First-principles data

| Compound | System | Functional | Remark | Result |
|---|---|---|---|---|
| neutral aqueous hydrolysis of SiF$_{3}$–SnH$_{3}$ (a cluster mimicking SiGeSn) at the Si–Sn bond | 3 further explicit waters, in pure water, associative path | ωB97M-V/SMD//B3LYP-D4 | this method missed its lab check | electronic energy of the third intermediate relative to the separated reactants (with the bond broken and a new group on the center) -9.3 kJ/mol; electronic energy of the 4th TS (H is transferred) minus the sum of the electronic energies of the isolated reactants 4.1 kJ/mol; relative electronic energy of the product complex (separated reactants set to zero) -114.1 kJ/mol |
| Si–N bond cleavage by F⁻ in the silicon nitride cluster model Si(NH$_{2}$)F$_{2}$-NH$_{2}$ in aqueous solution | 3 further explicit waters, etchant at 1 mol/L, associative path | ωB97M-V/SMD//B3LYP-D4 | this method missed its lab check | electronic energy of INT3 (adduct) relative to the separated reactants -99.5 kJ/mol; electronic energy of the fourth transition state relative to the separated reactants (Si-F forms) -49.1 kJ/mol; IM4 adduct electronic energy relative to the sum of the isolated reactant energies -103.1 kJ/mol; electronic energy of the fifth transition state relative to the separated reactants (H transfer) -86.9 kJ/mol; electronic energy ΔE of intermediate 5 (adduct) with respect to the free reactants -109.0 kJ/mol; electronic energy of the sixth transition state relative to the separated reactants (H transfer) -79.2 kJ/mol |
| F⁻-induced Ge–Sn bond scission in the GeSn model cluster Ge(OH)$_{3}$-SnH$_{3}$ in water | 3 further explicit waters, etchant at 1 mol/L, associative path | ωB97M-V/SMD//B3LYP-D4 | this method missed its lab check | electronic energy of the third intermediate relative to the separated reactants (with the bond broken and a new group on the center) 8.2 kJ/mol; electronic energy of the 4th TS (H is transferred) minus the sum of the electronic energies of the isolated reactants 41.4 kJ/mol; relative electronic energy of the product complex (separated reactants set to zero) -37.5 kJ/mol |
| aqueous cleavage of the Si-O bond of Si(OH)2-O in the ring Si(OH)2O(SiH2O)4 (a cluster model of SiO2) by water | 3 further explicit waters, in pure water, associative path | ωB97M-V/SMD//B3LYP-D4 | this method missed its lab check | electronic energy of INT3 (adduct) relative to the separated reactants 10.6 kJ/mol; ΔE$_{el}$(separated reactants → TS4, Si–O scission) 13.8 kJ/mol; relative electronic energy of the product complex (separated reactants set to zero) -35.5 kJ/mol |
| the aqueous cleavage of the Si-N bond of Si(NH2)3-NHSi(NH2)3 (a cluster model of silicon nitride) by HF2⁻ | 3 further explicit waters, etchant at 1 mol/L, associative path | ωB97M-V/SMD//B3LYP-D4 | this method missed its lab check | electronic energy of INT3 (adduct) relative to the separated reactants -85.4 kJ/mol; ΔE$_{el}$(separated reactants → TS4, Si–N scission) -73.3 kJ/mol; relative electronic energy of the product complex (separated reactants set to zero) -142.3 kJ/mol |
| neutral aqueous hydrolysis of Si(OH)$_{3}$–SnH$_{3}$ (a cluster mimicking SiGeSn) at the Si–Sn bond | 3 further explicit waters, in pure water, associative path | ωB97M-V/SMD//B3LYP-D4 | this method missed its lab check | electronic energy of the third intermediate relative to the separated reactants (with the bond broken and a new group on the center) -7.9 kJ/mol; electronic energy of the fourth transition state relative to the separated reactants (Si-O breaks and H transfer) 2.5 kJ/mol; electronic energy of the fourth intermediate relative to the separated reactants (with the bond broken and a new group on the center) -38.9 kJ/mol; electronic energy of the fifth transition state relative to the separated reactants (H transfer) -13.3 kJ/mol; relative electronic energy of the product complex (separated reactants set to zero) -124.1 kJ/mol |
| the aqueous cleavage of the Si-N bond of Si(SiH3)(NH2)2-NHSiH3 (a cluster model of silicon-rich nitride) by HF2⁻ | 3 further explicit waters, etchant at 1 mol/L, associative path | ωB97M-V/SMD//B3LYP-D4 | this method missed its lab check | electronic energy of INT3 (adduct) relative to the separated reactants -60.1 kJ/mol; electronic energy of the 4th TS (H is transferred) minus the sum of the electronic energies of the isolated reactants -42.0 kJ/mol; IM4 adduct electronic energy relative to the sum of the isolated reactant energies -54.0 kJ/mol; ΔE$_{el}$(TS5, Si–N cleavage) vs. separated reactants -45.4 kJ/mol; relative electronic energy of the product complex (separated reactants set to zero) -117.4 kJ/mol |
| H$_{3}$PO$_{4}$-assisted Si(NH$_{2}$)$_{3}$-NH$_{2}$ + H2O reaction (aqueous Si–N cleavage, silicon nitride cluster model) | 3 further explicit waters, etchant at 1 mol/L, associative path | ωB97M-V/SMD//B3LYP-D4 | this method missed its lab check | electronic energy of INT3 (adduct) relative to the separated reactants -161.9 kJ/mol; ΔE$_{el}$(separated reactants → TS4, Si–N scission) -109.6 kJ/mol; relative electronic energy of the product complex (separated reactants set to zero) -219.5 kJ/mol |
| Si–O bond rupture in the Si(NH$_{2}$)(OH)$_{2}$-OSiH$_{3}$ cluster model of silicon oxynitride on acid hydrolysis by H$_{3}$O⁺ in aqueous medium | 3 further explicit waters, etchant at 1 mol/L, associative path | ωB97M-V/SMD//B3LYP-D4 | this method missed its lab check | electronic energy of INT3 (adduct) relative to the separated reactants -69.1 kJ/mol; ΔE$_{el}$(separated reactants → TS4, Si–O scission) -59.3 kJ/mol; relative electronic energy of the product complex (separated reactants set to zero) -65.1 kJ/mol |
| aqueous cleavage of the Si-O bond of SiF-O at a corner of the cage Si4O6, whose other corners bear H (a cluster model of SiO2) by H3PO4 | 3 further explicit waters, etchant at 1 mol/L, associative path | ωB97M-V/SMD//B3LYP-D4 | this method missed its lab check | electronic energy of INT3 (adduct) relative to the separated reactants -50.8 kJ/mol; ΔE$_{el}$(separated reactants → TS4, Si–O scission) -45.9 kJ/mol; relative electronic energy of the product complex (separated reactants set to zero) -116.6 kJ/mol |
| the aqueous cleavage of the Si-O bond of Si(NHSiH3)2(OH)-OSiH3 (a cluster model of silicon oxynitride) by HF with H3O⁺ | 3 further explicit waters, etchant at 1 mol/L, its parts already together, associative path | ωB97M-V/SMD//B3LYP-D4 | this method missed its lab check | electronic energy of INT3 (adduct) relative to the separated reactants -128.8 kJ/mol; electronic energy of the fourth transition state relative to the separated reactants (2 H transfers) -92.6 kJ/mol; IM4 adduct electronic energy relative to the sum of the isolated reactant energies -107.2 kJ/mol; ΔE$_{el}$(TS5, Si–O cleavage) vs. separated reactants -86.6 kJ/mol; relative electronic energy of the product complex (separated reactants set to zero) -107.6 kJ/mol |
| aqueous In-As scission with HF$_{2}$⁻ as the etching species (In(OH)$_{2}$(H$_{2}$O)-AsH$_{2}$ cluster for InAs) | 3 further explicit waters, etchant at 1 mol/L, a path on which the metal first binds the new group | ωB97M-V/SMD//B3LYP-D4 | this method missed its lab check; includes the metal's uptake of water; the metal may hold too few waters | electronic energy of the third intermediate relative to the separated reactants (with the bond whole and a new group other than water on the metal) -56.8 kJ/mol; ΔE$_{el}$(separated reactants → TS4, In–As scission) -36.8 kJ/mol; relative electronic energy of the product complex (separated reactants set to zero) -52.3 kJ/mol |
| neutral aqueous hydrolysis of Si(CH$_{3}$)(NH$_{2}$)$_{2}$–NHSiH$_{3}$ (a cluster mimicking SiCN) at the Si–N bond | 3 further explicit waters, in pure water, associative path | ωB97M-V/SMD//B3LYP-D4 | this method missed its lab check | electronic energy of INT3 (adduct) relative to the separated reactants -42.4 kJ/mol; ΔE$_{el}$(separated reactants → TS4, Si–N scission) -38.5 kJ/mol; relative electronic energy of the product complex (separated reactants set to zero) -91.1 kJ/mol |
| Si–N bond cleavage by F⁻ in the silicon nitride cluster model Si(NH$_{2}$)$_{2}$F-NHSiH$_{3}$ in aqueous solution | 6 further explicit waters, etchant at 1 mol/L, associative path | ωB97M-V/SMD//B3LYP-D4 | this method missed its lab check | electronic energy of INT3 (adduct) relative to the separated reactants -95.6 kJ/mol; electronic energy of the fourth transition state relative to the separated reactants (2 H transfers) -32.0 kJ/mol; IM4 adduct electronic energy relative to the sum of the isolated reactant energies -78.5 kJ/mol; electronic energy of the fifth transition state relative to the separated reactants (Si-F forms and H transfer) -27.8 kJ/mol; electronic energy ΔE of intermediate 5 (adduct) with respect to the free reactants -86.0 kJ/mol; electronic energy of the sixth transition state relative to the separated reactants (H transfer) -67.3 kJ/mol |
| the aqueous cleavage of the Si-Si bond of Si(SiH3)2(OH)-SiH3 (a cluster model of silicon) by water | 4 further explicit waters, in pure water, associative path | ωB97M-V/SMD//B3LYP-D4 | this method missed its lab check | electronic energy of the third intermediate relative to the separated reactants (with the bond broken and a new group on the center) 33.7 kJ/mol; electronic energy of the fourth transition state relative to the separated reactants (2 H transfers) 40.7 kJ/mol; relative electronic energy of the product complex (separated reactants set to zero) -120.7 kJ/mol |
| the aqueous cleavage of the Si-O bond of Si(OSiH3)F2-OSiH3 (a cluster model of SiO2) by water (helped by H2PO4⁻) | 3 further explicit waters, etchant at 1 mol/L, associative path | ωB97M-V/SMD//B3LYP-D4 | this method missed its lab check | electronic energy of INT3 (adduct) relative to the separated reactants -29.3 kJ/mol; ΔE$_{el}$(separated reactants → TS4, Si–O scission) -24.4 kJ/mol; relative electronic energy of the product complex (separated reactants set to zero) -34.2 kJ/mol |
| the aqueous cleavage of the B-N bond of B(OH)2-NHB(NH2)2 (a cluster model of boron nitride) by F⁻ | 3 further explicit waters, etchant at 1 mol/L, associative path | ωB97M-V/SMD//B3LYP-D4 | this method missed its lab check | electronic energy of INT3 (adduct) relative to the separated reactants -1.2 kJ/mol; ΔE$_{el}$(separated reactants → TS4, B–N scission) 0.9 kJ/mol; relative electronic energy of the product complex (separated reactants set to zero) -72.5 kJ/mol |
| the aqueous cleavage of the Y-O bond of Y(OH)2(H2O)-OSi(OH)3 (a cluster model of a silicate of Y) by HF2⁻ | 3 further explicit waters, etchant at 1 mol/L, a path on which the metal first binds the new group | ωB97M-V/SMD//B3LYP-D4 | this method missed its lab check; includes the metal's uptake of water; the metal may hold too few waters; forms with a further bridge, which can be much lower, were left out | electronic energy of the third intermediate relative to the separated reactants (with the bond whole and a new group other than water on the metal) -174.4 kJ/mol; ΔE$_{el}$(separated reactants → TS4, Y–O scission) -153.7 kJ/mol; relative electronic energy of the product complex (separated reactants set to zero) -160.5 kJ/mol |
| aqueous cleavage of the Si-O bond of SiF3-OAs(OH)2 (a cluster model of arsenic-doped oxide) by HF with H3O⁺ | 3 further explicit waters, etchant at 1 mol/L, its parts already together, associative path | ωB97M-V/SMD//B3LYP-D4 | this method missed its lab check | electronic energy of INT3 (adduct) relative to the separated reactants -82.3 kJ/mol; ΔE$_{el}$(separated reactants → TS4, Si–O scission) -59.4 kJ/mol; relative electronic energy of the product complex (separated reactants set to zero) -88.3 kJ/mol |
| F⁻-assisted aqueous reaction SiF$_{3}$-NHSiH$_{3}$ + H2O (Si–N cleavage, silicon nitride cluster model) | 3 further explicit waters, etchant at 1 mol/L, associative path | ωB97M-V/SMD//B3LYP-D4 | this method missed its lab check | electronic energy of INT3 (adduct) relative to the separated reactants -134.4 kJ/mol; ΔE$_{el}$(separated reactants → TS4, Si–F scission) -58.9 kJ/mol; IM4 adduct electronic energy relative to the sum of the isolated reactant energies -85.5 kJ/mol; electronic energy of the fifth transition state relative to the separated reactants (Si-O forms) -72.1 kJ/mol; electronic energy ΔE of intermediate 5 (adduct) with respect to the free reactants -96.2 kJ/mol; electronic energy of the sixth transition state relative to the separated reactants (Si-N breaks and H transfer) -75.2 kJ/mol |
| the aqueous cleavage of the Si-O bond of Si(OSiH3)2(OH)-OSiH3 (a cluster model of SiO2) by NH3 | 3 further explicit waters, etchant at 1 mol/L, associative path | ωB97M-V/SMD//B3LYP-D4 | this method missed its lab check | electronic energy of INT3 (adduct) relative to the separated reactants 2.3 kJ/mol; IM4 adduct electronic energy relative to the sum of the isolated reactant energies 2.7 kJ/mol; ΔE$_{el}$(separated reactants → TS4, Si–O scission) 5.1 kJ/mol; relative electronic energy of the product complex (separated reactants set to zero) -28.9 kJ/mol |
| aqueous-phase attack of the NH$_{2}$O⁻ ion that cleaves the Si–N bond of Si(OH)$_{3}$-NH$_{2}$ (a cluster representing silicon nitride) | 3 further explicit waters, etchant at 1 mol/L, associative path | ωB97M-V/SMD//B3LYP-D4 | this method missed its lab check | electronic energy of INT3 (adduct) relative to the separated reactants -79.6 kJ/mol; ΔE$_{el}$(separated reactants → TS4, Si–N scission) -70.4 kJ/mol; relative electronic energy of the product complex (separated reactants set to zero) -115.9 kJ/mol |
| the aqueous cleavage of the Zr-O bond of Zr(OH)2F-OZr(OH)3 (a cluster model of ZrO2) by HF with H3O⁺ | 3 further explicit waters, etchant at 1 mol/L, its parts already together, a path on which the metal first binds the new group | ωB97M-V/SMD//B3LYP-D4 | this method missed its lab check; includes the metal's uptake of water; the metal may hold too few waters; forms with a further bridge, which can be much lower, were left out | electronic energy of the third intermediate relative to the separated reactants (with the bond whole and a new group other than water on the metal) -219.7 kJ/mol; ΔE$_{el}$(separated reactants → TS4, Zr–O scission) -206.1 kJ/mol; relative electronic energy of the product complex (separated reactants set to zero) -230.8 kJ/mol |